DFT results

Calculations on a ThCu$_2$P$_2$(0001) slab (P-3m1) with r²SCAN yield an ionization potential of 4.51 eV. Calculations on an ordered BaNiGa$_{1.5}$Al$_{0.5}$(100) slab (Cm) (no spin) with r²SCAN yield a surface energy of 0.68 J/m². With PBEsol, we obtain for Si: the Si(001) surface with 1 Si and 4 H added, structure 49338b an energy from the start of 0.48 eV. With r²SCAN, we obtain for ThTa8Ru (P4/nmm) (no spin) an energy of formation of -0.07 eV per atom. Calculations on Tb$_2$ThNi$_2$ (C2/m) (species: H2) with r²SCAN yield an energy given off on taking up H2 of 2.35 eV per molecule and a mass that the first step takes up as H2 of 0.30 %. With r2SCAN+rVV10, we obtain for a SrZrPt$_2$(001) slab (Pmmn) a work function of 2.43 eV. Calculations on the PrIr3B2(10-10) surface (P6/mmm) with r²SCAN yield a surface energy of 2.28 J/m². Calculations on a monoclinic Cd$_3$TeO$_6$(001) slab with PET-MAD yield an adsorption energy of whole H2 by a learned potential, which relaxed the structures of -0.18 eV. Calculations on MnGaGe (P4/nmm) with r²SCAN yield an energy of formation of -0.12 eV per atom. With r²SCAN, we obtain for Cs$_4$Li$_3$F$_7$ (P321) a hole self-trapping energy of 1.30 eV and a depth of the self-trapped hole's level of 4.30 eV. With r2SCAN+rVV10, we obtain for Mg2AlTeI5 (Cm) a calculated least direct gap of 2.94 eV. With PBEsol barriers and modes in the five-frequency model, we obtain for a dilute solid solution of antimony in rhodium held at 150 °C and −1.5 GPa (remark: positive pressure is hydrostatic tension) a log10 of the solute's D in cm²/s of -46.15. Calculations on SrAl$_2$S$_4$ (P4/nbm) with r2SCAN+U ΔSCF, scaled to measurement yield an estimated energy of Eu²⁺'s lowest 4f-5d absorption of 2.86 eV. Calculations on a ScPdAs(10-13) slab (P6$_3$mc) with r2SCAN+rVV10 yield a surface energy of 1.45 J/m². Calculations on CaPb$_2$I$_6$ (R-3m) with DD-RSH-CAM with spin-orbit coupling yield a calculated band gap of 2.81 eV. Calculations on HfO2: monoclinic HfO2 with 1 F, 3 O and 1 Si added, and 1 Hf removed, in charge state −1, structure a9b1e9 with PBEsol yield an energy from the start of -0.05 eV. Calculations on full-Heusler Ni$_2$MnGe with r²SCAN yield a volume of 12.0 Å³ per atom. Calculations on K$_2$CdSiO$_4$ (I-4) with HSE06 yield a calculated least direct gap of 4.82 eV. Calculations on MgCuAs (Pnma) with r²SCAN yield a density of 5.56 g/cm³, an energy above competing phases of 15 meV/atom, a cohesive energy of 3.26 eV/atom and a states at Fermi level of 0.02 per eV per atom. With r²SCAN, we obtain for Zn$_3$Sb$_4$O$_6$F$_6$ (I-43m) a density of 5.45 g/cm³, an energy above competing phases of -12 meV/atom and a cohesive energy of 3.92 eV/atom. Calculations on Ce$_2$AsN$_2$ (I4/mmm) with r²SCAN yield a volume of 19.5 Å³ per atom. With r2SCAN+rVV10, we obtain for Li$_3$AlS$_3$ (C2/c) a density of 1.92 g/cm³, an energy above competing phases of 11 meV/atom and a cohesive energy of 4.02 eV/atom. Calculations on LuNiSn (Pnma) with r²SCAN yield a net moment of 0.00 μB per atom. Calculations on the (111) surface of ScAg2In (Fm-3m) with r2SCAN+rVV10 yield a surface energy of 1.50 J/m².